Simulation summary

We ran r2SCAN+rVV10 on butyl(dimethylamino)dimethylsilane adsorbed on clean TiN (100) facet (A = 1.16 nm² per cell) (remark: not checked against measurements; crowded by its periodic images) and found that its molecular adsorption energy (negative if bound) is -1.53 eV.

We ran r2SCAN+rVV10 on MoCl5 adsorbed on a full inhibitor layer of bis(dimethylamino)dimethylsilane (bound by SiMe2(NMe2)2 + H* → SiC4H12N* + C2H7N; 1.8 per nm²), less one molecule per cell, on amorphous Al2O3 surface bearing 7.2 OH groups per nm² (A = 1.11 nm² per cell) (remark: not checked against measurements; one patch of a glass that a learned potential made; the slab has a lower form) and found that its molecular adsorption energy (negative if bound) is -1.70 eV.

We ran optB88-vdW//r2SCAN+rVV10 on RuO4 adsorbed on a full inhibitor layer of butyl(dimethylamino)dimethylsilane (bound by SiMe2(nBu)(NMe2) + H* → SiC6H15* + C2H7N; 2.1 per nm²) on amorphous SiO2 with 4.1 OH per nm² (1.45 nm² cell) (remark: not checked against measurements; one patch of a glass that a learned potential made; the slab has a lower form) and found that its molecular adsorption energy (negative if bound) is -0.68 eV.

When tetrakis(dimethylamido)hafnium adsorbed on a full inhibitor layer of methanethiol (bound by MeSH → CH3S* + ½ H2; 8.1 per nm²) on bare W(110) (1.48 nm² cell) is calculated with optB88-vdW//r2SCAN+rVV10 (remark: not checked against measurements), the molecular adsorption energy (negative if bound) is -0.94 eV.

We ran ωB97M-V//r2SCAN+rVV10 on bis(ethylcyclopentadienyl)ruthenium adsorbed on a full inhibitor layer of pivalic acid (bound by tBuCOOH + NH2* → C5H9O2* + NH3; 3.4 per nm²) on amorphous Si3N4 with 4.3 NH2 and 4.3 NH per nm² (1.16 nm² cell) (remark: not checked against measurements; one patch of a glass that a learned potential made; the slab has a lower form) and found that its molecular adsorption energy (negative if bound) is -0.73 eV.

When butylamine adsorbed on amorphous HfO2 with 6.7 OH per nm² (1.19 nm² cell) is calculated with optB88-vdW//r2SCAN+rVV10 (remark: not checked against measurements; one patch of a glass that a learned potential made), the molecular adsorption energy (negative if bound) is -1.52 eV.

We ran rev-vdW-DF2//r2SCAN+rVV10 on trimethylaluminium adsorbed on a full inhibitor layer of acetic acid (bound by AcOH → C2H3O2* + ½ H2; 7.6 per nm²) on bare Ru(0001) (1.57 nm² cell) (remark: not checked against measurements; the inhibitors move aside, over an unknown barrier) and found that its molecular adsorption energy (negative if bound) is -0.62 eV.

We ran r2SCAN+rVV10 on H2O adsorbed on a full inhibitor layer of acetylacetone (enol) (bound by Hacac → C5H7O2* + ½ H2; 3.3 per nm²) on bare Mo(110) surface (A = 1.54 nm² per cell) (remark: this method missed its lab check on layers' densities and losses; includes a rearrangement of the surface; the reference surface relaxed to a lower form) and found that its molecular adsorption energy (negative if bound) is -0.31 eV.